1. Si-C hydrolysis step in acidic wet etching of low-k OSG (modeled by the Si(OSiH3)3-CH3 cluster) with aqueous H3O⁺, 3 further explicit waters, etchant at 1 mol/L, direct path with no adduct: ωB97M-V/SMD//B3LYP-D4 (remark: this method missed its lab check; probably too high, as the hydronium must stay beside the bond) Gibbs energy of the reactant complex relative to the separated reactants (25 °C) 42.4 kJ/mol, Gibbs energy of the transition state relative to the separated reactants (Si-O forms, Si-C breaks and 3 H transfers, 25 °C) 200.7 kJ/mol, Gibbs energy of the product complex relative to the separated reactants (25 °C) -38.9 kJ/mol
2. atomic N adsorbed on hydroxylated anatase TiO2(001), with 4.7 terminal OH per nm², coverage 0.78 per nm²: ωB97M-V//r2SCAN+rVV10 (remark: not checked against measurements; the real surface's reconstruction is left out; at best metastable, as a reacted form is lower in r2SCAN+rVV10; a bond of the surface opens) adsorption energy (negative if bound) -1.12 eV, adsorption energy (against half a free N2 molecule) 3.89 eV
3. clean Cu(111) compared with amorphous HfO2 with an OH density of 6.7 nm⁻², initial uptake of methoxo(methyl)bis(methylcyclopentadienyl)hafnium after the inhibitor pyridine (100 Pa; a full layer wherever it stays), precursor at 10 Pa: transition-state theory on optB88-vdW//r2SCAN+rVV10 (no better than guessing on published processes) (remark: r2SCAN+rVV10 missed its lab check on sticking probabilities; first steps on ideal surfaces, not a film's selectivity; one patch of a glass that a learned potential made; the limits are for a further step that takes 1 s or no time; this approach missed its lab check on selectivity; uptake on Cu(111) may be too low; uptake on HfO2 may be too low) lower limit of log10 of the uptake rate on Cu(111) over that on HfO2 (150 °C) -10.3, lower limit of log10 of the uptake rate on Cu(111) over that on HfO2 (250 °C) -9.7, lower limit of log10 of the uptake rate on Cu(111) over that on HfO2 (350 °C) -6.5, upper limit of log10 of the uptake rate on Cu(111) over that on HfO2 (150 °C) -1.0, upper limit of log10 of the uptake rate on Cu(111) over that on HfO2 (250 °C) -0.9, upper limit of log10 of the uptake rate on Cu(111) over that on HfO2 (350 °C) -0.9
4. Ti at the fcc Cu Σ13 (320)[001] symmetric tilt boundary, one solute atom per 0.69 nm²: r²SCAN (remark: only its sign was checked against measurements) Rice-Wang change in the work of separation per solute atom (negative if embrittling) (solute left where the cleavage finds it) 0.78 eV, change in the work of separation per area (solute left where the cleavage finds it) 0.18 J/m²
5. NbCl⁺ + O dissociation pathway of isolated NbOCl⁺: ωB97M-V//ωB97X-D3(BJ) (remark: not checked against measurements) dissociation energy at 0 K 6.68 eV
6. α-quartz SiO2 in P3221, O(i)–O(i) center, charge -1, spin 1/2, about C1 symmetry, nucleus: O with 1 O at 1.31 Å and 1 Si at 1.97 Å, part of the defect, 1.31 Å from the atom with the most spin: r2SCAN on HSE06 geometries quadrupole coupling eQVzz/h of ¹⁷O -13.7 MHz, net spin on the atom (in its Voronoi cell) 0.440 electrons
7. indium zinc oxide (amorphous, 1 In per 3 Zn), O atom (bonded to 1 In and 3 Zn; 3.85 Å from the defect) at an O vacancy (charge +2; the missing O was bonded to 2 In and 1 Zn; nearest metals In at 2.3 Å, Zn at 2.3 Å, In at 2.7 Å, Zn at 2.8 Å and Zn at 2.9 Å): HSE06 on r2SCAN geometries (remark: such values missed their lab check; a learned potential made the glass) quadrupole coupling C_Q of ¹⁷O 3.29 MHz
8. pyridine adsorbed on a free monolayer of h-BN, coverage 0.74 per nm², intact: r2SCAN+rVV10 deformation energy of the surface 0.00 eV, deformation energy of the adsorbate 0.00 eV, interaction energy of the deformed adsorbate and surface -0.44 eV, nonlocal dispersion term of the adsorption energy -0.27 eV
9. In at the (10-11)[1-210] symmetric tilt grain boundary in hcp Ru, substituting for Ru 1.9 Å from the boundary plane, one solute atom per 0.66 nm²: r²SCAN (remark: this method missed its lab check) segregation energy from a substitutional site in bulk Ru (negative if bound) -0.18 eV
10. gaseous SnCl3(OCH2CF3)⁺, doublet, cation of: trichloro(2,2,2-trifluoroethoxo)tin: ωB97X-D3(BJ) highest Hirshfeld spin population on one Cl atom 0.01, Hirshfeld spin population on the 2,2,2-trifluoroethoxo ligand 0.98
11. the reaction Co(Me-amd)2* + H* → Co(Me-amd)* + HMe-amd* on Co/Si-terminated CoSi(100), HMe-amd: N,N'-dimethylacetamidine, Me-amd: N,N'-dimethylacetamidinate: harmonic transition-state theory on rev-vdW-DF2 (remark: this method missed its lab check on barriers; the barrier may be too low, as DFT didn't follow the whole path; the barrier may be far too high, as the path may not begin at the reactant's lowest pose) log10 of the forward rate constant in s⁻¹ (200 °C, per site at unit coverages) -0.6, log10 of the forward rate constant in s⁻¹ (300 °C, per site at unit coverages) 1.8, log10 of the forward rate constant in s⁻¹ (400 °C, per site at unit coverages) 3.5, log10 of the backward rate constant in s⁻¹ (300 °C, per site at unit coverages) 5.6
12. am-InGaZnO4, O atom (bonded to 1 In, 1 Ga and 2 Zn; 3.26 Å from the defect) at an O vacancy holding one H (charge +1; as H on metal; the missing O was bonded to 2 In, 1 Ga and 1 Zn; nearest metals Ga at 2.0 Å, In at 2.3 Å, Zn at 2.3 Å, In at 2.4 Å and Zn at 3.3 Å): HSE06 on r2SCAN geometries (remark: such values missed their lab check; a learned potential made the glass) quadrupole coupling C_Q of ¹⁷O -2.53 MHz
13. cyclo[CH2CH2CH2CH2CH]* + * → cyclo[CH2CH2CH2CHCH]* + H* over Rh(211): r2SCAN+rVV10//rev-vdW-DF2 (remark: the same calculation in rev-vdW-DF2 missed its lab check; the slab's lower magnetic state isn't used) activation barrier from the adsorbed reactant 0.05 eV
14. interstitially incorporated H close to where the HfO2/SiO2 stack meets a strained Si0.75Ge0.25(001) layer pseudomorphic to Si, 1.6 Å into the amorphous SiO2 from interface 1, the upper (001) face of Si0.75Ge0.25 against SiO2, bonded to 1 O at charge +1, bonded to 1 Si at charge -1: HSE (remark: one site in one model; shallow levels aren't counted) stable charge across the gap of Si0.75Ge0.25 -1 e
15. MgAl2O4 spinel in Fd-3m, C(Mg) defect: r2SCAN with HSE06 band edges zero phonon line (hole capture at charge 0) 4.47 eV, relaxation energy (hole capture at charge 0) 2.44 eV, mean phonon energy (hole capture at charge 0) 80 meV, lower bound on the Huang Rhys factor (hole capture at charge 0) 30.6, classical barrier to nonradiative capture (hole capture at charge 0) 0.42 eV, emission width at 300 K (hole capture at charge 0) 1.09 eV
16. gas-phase dissociative electron attachment e⁻ + GeMe3(OAc) → GeMe3 + OAc⁻: ωB97M-V//ωB97X-D3(BJ) (remark: not checked against measurements) thermochemical threshold energy at 0 K 1.28 eV
17. reaction Ni(tmeda)Cl2(g) + 2 SiH2I2(g) → NiSi(s) + tmeda(g) + SiCl2(g) + 2 H2(g) + 2 I2(g), tmeda: tetramethylethylenediamine: ωB97M-V with measured sublimation enthalpies and rev-vdW-DF2's formation energy of the solid (remark: this method missed its lab check) reaction enthalpy at 298 K 2.77 eV
18. Y on Hf's site near the interface of monoclinic HfO2(001) on amorphous SiO2, 0.9 Å into the monoclinic HfO2 from interface 2, at a site bonded to 7 O: HISS (remark: one site in one model; a metastable level in HSE06; the same calculation in HSE06 missed its lab check) transition level above valence band of monoclinic HfO2 (+1/0) 2.07 eV, transition level above valence band of monoclinic HfO2 (0/-1) 2.03 eV
19. tetragonal (P42/nmc) ZrO2 with N on 1.56% of the anion sites and F on 1.56% of the anion sites, stress-free, Zr32O62NF cell: GGA-PBEsol (remark: the same calculation in r2SCAN+rVV10 missed its lab check) mean static permittivity (at fixed strain) 54.0, lowest principal static permittivity (at fixed strain) 20.0, middle principal static permittivity (at fixed strain) 68.3, highest principal static permittivity (at fixed strain) 73.6
20. gas-phase dissociative electron attachment e⁻ + MgCp(SH) → MgCp + SH⁻: r2SCAN-D4//ωB97X-D3(BJ) (remark: not checked against measurements) thermochemical threshold energy at 0 K 1.33 eV
21. gaseous RuH, name: ruthenium monohydride: ωB97M-V without VV10//ωB97X-D3(BJ) dipole moment 2.75 D
22. vacuum-separated Hf0.5Zr0.5O2 (001) slab containing 2 cation layers and constructed from the monoclinic structure (space group P21/c), Hf and Zr in alternate planes, in-plane lattice relaxed, with areas as cut, bare: PBEsol on r2SCAN+rVV10 geometries (remark: not checked against measurements; the film left that phase as it relaxed, and what it became depends on the search) excess energy per surface area (mean of both faces, relative to the crystal) 0.797 J/m², energy relative to the bulk monoclinic (P21/c) phase 662.1 meV per cation, magnitude of the difference between its faces' vacuum levels 0.00 eV
23. rhombohedral Bi2Te3, As(i) defect: DD-RSH-CAM distance from the As atom to its nearest neighbour, Te (charge +3) 2.88 Å, distance from the As atom to its nearest neighbour, Te (charge -1) 2.53 Å
24. formation of GaFCl2(H2O) and SbH3 from HF and GaCl2(SbH2)(H2O) in aqueous solution, undissociated molecules at 1 mol/L in pure water, no explicit solvent: LC-ωPBE-D3(BJ)/SMD//B3LYP-D4 (remark: checked against only a few measurements; the continuum hydrates HF too weakly) Gibbs energy of reaction at 25 °C -28.0 kJ/mol
25. monoclinic (P21/c) HfO2 with Sr on 3.12% of the cation sites and compensating vacancies on 1.56% of the O sites, clamped to the polar phase's (111) plane at 0% biaxial strain, in its own lowest orientation, one quasi-random Hf31SrO63 cell: r2SCAN+rVV10 (remark: not checked against measurements; the monoclinic phase is strongly distorted) energy relative to the polar Pca21 film 52.0 meV per formula unit
26. Ir(111) whose terrace holds 3.9 Br atoms per nm², etch step *IrBr2 + *Br → IrBr3(g) (the Ir is an adatom, and takes Br from the terrace), 1.02 nm² cell: RPBE//r2SCAN+rVV10 (remark: not checked against measurements; a structure isn't fully relaxed; its electronic state is in doubt; the open-shell product is less sure) desorption energy of the gaseous product (from its lowest adsorbed form found) 2.36 eV
27. SiCl2I2* → SiClI2* + Cl* on Si-terminated TiSi(210) (b < c < a): optB88-vdW//rev-vdW-DF2 (remark: the same calculation in rev-vdW-DF2 missed its lab check; an adsorbate has partly split; it probably has a faster way to split; no saddle was found on the path) energy of the proposed path's top above the adsorbed reactant 0.15 eV
28. C14 Laves phase Mg2Cu3Si: LAK (remark: not checked against measurements) product ρλ of resistivity and mean free path (constant mean free path, along a) 20.6 ×10⁻¹⁶ Ω m², product ρλ of resistivity and mean free path (constant mean free path, along c) 9.31 ×10⁻¹⁶ Ω m², product ρλ of resistivity and mean free path (constant mean free path, averaged over directions) 14.7 ×10⁻¹⁶ Ω m²
29. gaseous RhCp(OH2), name: aqua(cyclopentadienyl)rhodium: ωB97M-V without VV10//ωB97X-D3(BJ) (remark: not checked against measurements) mean static electronic polarizability 14.5 Å³
30. amorphous In-Ga-Zn-O (In:Ga:Zn = 5:1:6), In atom (bonded to 6 O at 2.10 to 2.29 Å), defect-free, quenched sample 4: r²SCAN (remark: such values missed their lab check, which had only other elements; a learned potential made the glass) quadrupole coupling C_Q of ¹¹⁵In 137 MHz, field-gradient asymmetry η 0.41
31. gas-phase EI fragmentation pathway CF3CH2CH3 + e⁻ → CH3CH2CF2 + F⁺ + 2e⁻, parent molecule: 1,1,1-trifluoropropane: PBE0-D3(BJ)//ωB97X-D3(BJ) thermochemical threshold energy at 0 K 22.71 eV
32. ordered Ga0.125Al0.875N in Cm, Mo(Ga) defect, an ordered alloy: r²SCAN (remark: this charge state isn't settled) distance from the Mo atom to its nearest neighbour, N (charge 0) 2.05 Å, displacement of the Mo atom from the lattice site (charge 0) 0.13 Å